Calculated properties

Bi1 Zr1(001) surface in P4/nmm, 18.8 Å thick by r²SCAN -> density of states within about 0.2 eV of the Fermi level 0.552 states/eV per atom
C1 Mo1 Ti1, thin film exposing the (110) face, approximately 8 Å thick by MVS -> density of states within about 0.2 eV of the Fermi level 0.615 states/eV per atom
Ag8 Sn3(100) surface in C2/m, 13.6 Å thick by HISS -> density of states within about 0.2 eV of the Fermi level 0.249 states/eV per atom
Pd2Sn3 in P63/mmc, (0001) surface, 6.5 Å film by HISS -> density of states within about 0.2 eV of the Fermi level 0.419 states/eV per atom
L21 ErAu2In(110) surface, 4.9 Å thick by r²SCAN (remark: doubtful: this method may have relaxed the cell to another structure than the given one) -> density of states within about 0.2 eV of the Fermi level 1.006 states/eV per atom, spin polarisation near the Fermi level -55.22 %
Nb5V in C2/m by GGA-PBEsol -> density of states within about 0.2 eV of the Fermi level 1.516 states/eV per atom
Cu4 Pd1 Zn5(110) surface in P4/mmm, 4.2 Å thick by r²SCAN (remark: doubtful) -> density of states within about 0.2 eV of the Fermi level 0.369 states/eV per atom
Fe9 Ge1(010) surface in C2/m, 7.9 Å thick by HSE -> density of states within about 0.2 eV of the Fermi level 0.343 states/eV per atom, spin polarisation near the Fermi level -39.71 %, largest spin moment on one atom 3.174 μB
L12 MnNi3 by r²SCAN -> density of states within about 0.2 eV of the Fermi level 0.475 states/eV per atom, mean Fermi velocity 4.205 10⁵ m/s, spin polarisation near the Fermi level -30.10 %, largest spin moment on one atom 3.615 μB; vs measured: ordered moment = 3.2 μB (for Mn, ordered alloy)
La1 Rh1 Sn3 in I4mm by GGA-PBEsol -> density of states within about 0.2 eV of the Fermi level 0.373 states/eV per atom, shear modulus (Hill average) 28.79 GPa, Young's modulus (Hill average) 77.65 GPa, elastic constant C11 137.8 GPa, elastic constant C12 53.59 GPa, elastic constant C13 63.45 GPa
Ba1 Bi2 Mn2(101) surface in I4/mmm, 4.3 Å thick by HSE (remark: not the ground state) -> density of states within about 0.2 eV of the Fermi level 0.377 states/eV per atom, spin polarisation near the Fermi level -75.10 %, largest spin moment on one atom 4.529 μB
ScZr2Bi in Cmcm, (001) surface, 8.5 Å film by GGA-PBEsol -> density of states within about 0.2 eV of the Fermi level 1.216 states/eV per atom
Ca1 Ir1 Ru1 Si2 in I-4m2 by HSE12s -> density of states within about 0.2 eV of the Fermi level 0.387 states/eV per atom
Ag1 Hf1 In1 Pd1 in F-43m by HSE -> density of states within about 0.2 eV of the Fermi level 0.291 states/eV per atom, mean Fermi velocity 6.622 10⁵ m/s
C1 N1 Ta4(010) surface in C2/m, 4.6 Å thick by GGA-PBEsol -> density of states within about 0.2 eV of the Fermi level 0.676 states/eV per atom
Ca1 Co1 Ga4 Ni2(11-20) surface in R-3m, 4.0 Å thick by GGA-PBEsol -> density of states within about 0.2 eV of the Fermi level 0.865 states/eV per atom